MnAg4Ge2S7 (Cc); r2SCAN shifted to the HSE06 gap; refractive index at long wavelengths: 2.49; electronic permittivity: 6.22; refractive index at 589 nm: 2.75; birefringence at long wavelengths: 0.062; birefringence at 589 nm: 0.119; onset of direct absorption at 1 per μm: 2.25 eV
BiSc5Sb4 (Immm); r2SCAN+rVV10; volume: 25 Å³ per atom
cubic double perovskite OsCaBa2O6; r2SCAN; bulk over shear modulus: 2.03; longitudinal sound speed: 5.51 km/s; transverse sound speed: 3.00 km/s; mean sound speed: 3.35 km/s; Debye temperature: 407 K; minimum lattice thermal conductivity: 1.1 W/(m K)
MgGe2O5 (P-1); HSE06; calculated band gap: 4.7 eV
Ba2LaGaS5 (P-1); r2SCAN+rVV10; mean electron effective mass: 0.70 electron masses
RuZr3Sc3Te2 (P-62m); r2SCAN; mean Bader basin volume (Sc): 13.4 Å³; mean Bader basin volume (Zr): 19.7 Å³; mean Bader basin volume (Ru): 30.5 Å³; mean Bader basin volume (Te): 34.3 Å³
Ag4I2BrCl (I-42m); HSE06; calculated least direct gap: 2.46 eV; calculated band gap with spin-orbit coupling: 2.29 eV; calculated least direct gap with spin-orbit coupling: 2.35 eV
MnSO4 (Pnma); r2SCAN+U; mean electron effective mass: 0.61 electron masses
YAgGe2S6 (C2/c); r2SCAN; energy above hull: 56 meV/atom; cohesive energy: 4.06 eV/atom; density: 3.84 g/cm³
Cu4ZrSc3 (P4/mmm); r2SCAN; site moments (Zr): 0.38 μB
PuEr2Cs3S6 (C2/m); r2SCAN+rVV10 shifted to the HSE06 gap; refractive index at long wavelengths: 2.11; electronic permittivity: 4.46; refractive index at 589 nm: 2.19; birefringence at long wavelengths: 0.087; birefringence at 589 nm: 0.114; onset of direct absorption at 1 per μm: 2.71 eV
TaPaBaS6 (P-31c); r2SCAN with spin–orbit coupling; valence spin splitting: 0.00 meV; valence spin splitting coefficient α: 0.00 eV Å; conduction spin splitting: 0.00 meV; conduction spin splitting coefficient α: 0.00 eV Å
C24H40FeN2O4 (P-1); r2SCAN+rVV10; mean Bader charge (N): -1.22 e; mean Bader charge (H): 0.10 e; mean Bader charge (Fe): 0.84 e; mean Bader charge (C): 0.12 e; mean Bader charge (O): -1.29 e
SrCs2I4 (C2/m); r2SCAN+rVV10; volume: 48 Å³ per atom
Sc4RhCu2Al (R-3m); r2SCAN; electrons per atom (filled shells, Al 3p): 2.8; band centre from the Fermi level (filled shells, Al 3p): -2.28 eV
Zn3Au2Ba2 (C2/m); r2SCAN; elastic constant (C46): 3.9 GPa
MgO (P63/mmc); r2SCAN; electron density of states mass: 0.44 m_e; effective density of conduction states at 300 K: 7.4e+18 per cm³; distance to the next conduction band: 0.00 eV; hole mass: 2.1 m_e; hole density of states mass: 5.2 m_e; effective density of valence states at 300 K: 2.9e+20 per cm³
Ti6SiTe2 (P-62m); r2SCAN; permittivity at 633 nm (ε1): -3.2; permittivity at 633 nm (ε2): 22
WCsSbO6 (Ima2); r2SCAN; bulk over shear modulus: 1.51; longitudinal sound speed: 5.94 km/s; transverse sound speed: 3.53 km/s; mean sound speed: 3.91 km/s; Debye temperature: 468 K; minimum lattice thermal conductivity: 1.2 W/(m K)
GaV8 (Fmmm); r2SCAN; wavelength (dip in reflectance): 500 nm; reflectance (dip in reflectance): 52 %
Dy4O7BCl (P21/c); r2SCAN; hole mass (at 13° from the normal to the ab plane): 5.6 m_e; hole mass (along b): 6.7 m_e; hole mass (at 13° from a): 16 m_e
La3AlTe6 (Cmc21); r2SCAN+rVV10; nearest neighbours (Al–Te): 2.62 Å; nearest neighbours (La–Te): 3.14 Å
Ti12Sb3Te (Pmmm); r2SCAN; resistivity times mean free path along worst axis: 21.2 ×10⁻¹⁶ Ω m²; spin polarisation of current: 18 %
AlRhY (Pnma); r2SCAN; resistivity times mean free path along worst axis: 50.4 ×10⁻¹⁶ Ω m²